Computed values

optB88-vdW run on In4Ag2Zr (No. 123) finished: volume = 22.5 Å³ per atom
PBEsol0 run on ZnHg2SeTe2 (No. 44), under 4.5 GPa finished: calculated band gap = 1.09 eV
r2SCAN meta-GGA run on Zr2RuZn (P4/mmm) finished: resistivity times mean free path, ρλ (along c) = 20.23 10⁻¹⁶ Ω m²
r2SCAN meta-GGA run on HfCs2Cl4Br2 (No. 12), +3% biaxial strain in (100), no Poisson relaxation finished: lowest optical phonon at the zone centre (negative if imaginary) = 28.47 cm⁻¹, mean electronic relative permittivity = 2.816, long-wavelength refractive index (mean over directions) = 1.678
HSE06 hybrid DFT run on Bi2Ba5OS (No. 123) (remark: without LO-TO splitting) finished: highest zone-center phonon = 256 cm⁻¹
GGA-PBEsol run on VNbTa2N4 (No. 99) (remark: not the ground state; doubtful) finished: volume = 10.1 Å³ per atom
GGA-PBEsol run on MnB2 (P63/mmc), on the lattice of WB2 finished: magnetic moment = 0.63 μB per atom; vs experimental value: unstrained MnB2 (AlB2 type, P6/mmm): saturation moment per atom 0.0833 μB (bulk magnetic measurements)
WC run on Rb5KO2Te (P4/mmm) (remark: doubtful) finished: hole mass (harmonic mean over directions) = 2.186 m_e
r2SCAN meta-GGA run on Hg5Mg2STe6 (No. 160) finished: formation energy = -0.45 eV per atom
GGA-PBEsol run on InPd2 (No. 160) finished: phonon-limited resistivity at 300 K = 8.7 μΩ cm
GGA-PBEsol run on TaSc2LiO6 (No. 146) finished: elastic constant C33 = 167.3 GPa, elastic constant C44 = 56.65 GPa, Poisson's ratio (Hill average) = 0.268, longitudinal speed of sound in a polycrystal = 6.058 km/s, transverse speed of sound in a polycrystal = 3.412 km/s, elastic Debye temperature = 502.2 K
GGA-PBEsol run on ZnCdGeSe4 (No. 82) (remark: doubtful) finished: mean electronic relative permittivity = 8.676, long-wavelength refractive index (mean over directions) = 2.945
HSE06 hybrid DFT run on Sr2AgAuCu2Si4 (C222) finished: formation energy = -0.35 eV per atom
r2SCAN meta-GGA run on HfSc2N (No. 71), under biaxial strain of -2.4% in the (001) plane (remark: without LO-TO splitting) finished: highest zone-center phonon = 561 cm⁻¹
HSE06 hybrid DFT run on ZnAgSH (No. 166) finished: volume = 15.9 Å³ per atom
GGA-PBEsol run on Ge3PO4F3 (P1) finished: shear modulus (Hill average) = 7.52 GPa, Young's modulus (Hill average) = 18.09 GPa, Poisson's ratio (Hill average) = 0.203, longitudinal speed of sound in a polycrystal = 2.450 km/s, transverse speed of sound in a polycrystal = 1.497 km/s
PET-MAD-S 1.6 (machine-learned potential) run on ordered Sn0.25Si0.25Ge0.5 (No. 156), under 4.5 GPa finished: volume = 23.5 Å³ per atom
rSCAN run on ZnCoV4 (No. 123) (remark: doubtful: it includes the strain energy of another functional's geometry) finished: formation energy = -0.01 eV per atom
MS2 run on Pd2Ta (No. 71), under biaxial strain of +3.6% in the (001) plane finished: mean Fermi velocity = 4.768 10⁵ m/s
GFN1-xTB (tight binding) run on ordered Ga0.75Al0.25P (No. 8) (remark: without LO-TO splitting) finished: highest zone-center phonon = 392 cm⁻¹
AM05 run on Co2TaB2 (No. 139), under biaxial strain of -1.5% in the (110) plane finished: volume = 9.1 Å³ per atom
MACE-MPA-0 (machine-learned potential) run on NbTi4C4 (No. 87) finished: shear modulus (Hill average) = 152.3 GPa, Young's modulus (Hill average) = 376.8 GPa, elastic constant C11 = 454.7 GPa, elastic constant C12 = 125.6 GPa, elastic constant C13 = 124.1 GPa, elastic constant C33 = 490.7 GPa
r2SCAN meta-GGA run on TlK2CsCl4 (No. 10) finished: hole mass (harmonic mean over directions) = 1.847 m_e
r2SCAN meta-GGA run on Si6CSn2Ge3 (No. 5) finished: density = 4.260 g/cm³, mean distance to the nearest neighbour = 2.227 Å, lattice constant a = 12.14 Å, lattice constant b = 5.497 Å, lattice constant c = 7.793 Å, β of the conventional cell = 107.7 °